At the DFT (PBEsol) level, Zn substituting for Ag (site 2 of 2) in Ag3NbSe2Te2 (Cmm2) (1 in 12) shows a computed widest gap near the Fermi level of 0.649 eV and a computed gap between filled and empty levels of 0.029 eV.
At the r²SCAN+D3(BJ)-ATM level, P substituting for S (site 1 of 4) in TiMo3S4Se4 (P3m1) (1 in 16) shows a density of states within about 0.4 eV of the Fermi level of 0.175 states/eV per atom.
At the DD-PBE0 level, a Fe_W center (4-fold site) in La2W3O12 (C2/c) (1 out of 6) shows a computed widest gap near the Fermi level of 4.247 eV, a computed gap between filled and empty levels of 4.247 eV, a net spin moment of the cell of 2 μB and a largest spin moment on one atom of 1.432 μB.
At the HSE06 hybrid DFT level, a (110)-oriented film of MgZrAg (thickness t ≈ 12 Å (ordered-cell indices)) shows a density of states within about 0.2 eV of the Fermi level of 0.580 states/eV per atom.
At the vdW-DF-cx level, the (101) NiCu4 surface (I4/mmm) (5.0 Å slab) shows a density of states within about 0.2 eV of the Fermi level of 0.727 states/eV per atom.
At the HSE06 hybrid DFT level, InAl2PSb2 (Imm2) shows a hole mass (harmonic mean over directions) of 0.198 m_e, a shear modulus (Hill average) of 33.87 GPa, a Young's modulus (Hill average) of 85.63 GPa, a Poisson's ratio (Hill average) of 0.264, a longitudinal speed of sound in a polycrystal of 4.894 km/s and a transverse speed of sound in a polycrystal of 2.771 km/s.
At the HSE12s level, the (110) BaMgGe surface (P2_13) (10.2 Å slab) shows an ionization energy of 2.5 eV.
According to DFT-LDA, a neutral Bi vacancy (next to 8 Bi, 2 Ca and 2 La) in CaLaBi6 (P4/mmm) (32-atom cell) (remark: doubtful) has a density of states within about 0.4 eV of the Fermi level of 0.573 states/eV per atom.
According to r2SCAN meta-GGA, CsGaCl3 (P-1) (remark: doubtful: it includes the strain energy of another functional's geometry) has a formation energy of -1.7 eV per atom.
According to r2SCAN meta-GGA, a Si_As center in KZnAs (P-6m2) (1 out of 12) (remark: doubtful) has a substitution energy of 2.1 eV.
At the PET-MAD-S 1.6 (machine-learned potential) level, a neutral V_La center in LaHfGe3 (P6_3/mmc) (30 atoms per supercell, pure elements as reference) shows a formation energy of 4.8 eV.
According to HSE06 hybrid DFT, a Cl_Se center (next to 1 Mo and 2 V) in MoVSe4 (Pmma) (doped with 6.25% chlorine) (remark: doubtful) has a net spin moment of the cell of 2.999 μB and a largest spin moment on one atom of 1.425 μB.
At the HISS level, the (110) CoPd4Al5 surface (P4/mmm) (4.2 Å slab) shows a computed band gap of 0.0 eV.
At the r2SCAN meta-GGA level, the (101) Ti3Ru2Pt surface (P4/mmm) (8.8 Å slab) shows a mean distance to the nearest neighbour of 2.549 Å, a distance between the film's outermost nuclei of 7.528 Å and a shortest distance between two atoms of 2.404 Å.
According to r²SCAN+D3(BJ)-ATM, La3Au2 (Fmmm) has a density of states within about 0.4 eV of the Fermi level of 0.957 states/eV per atom.
At the DFT (PBEsol) level, a Se_S center in HgFeC4N4S4 (I-4) (1 out of 8) shows a density of states within about 0.4 eV of the Fermi level of 0.197 states/eV per atom, a spin polarisation near the Fermi level of -99.99 %, a net spin moment of the cell of 8 μB and a largest spin moment on one atom of 3.121 μB.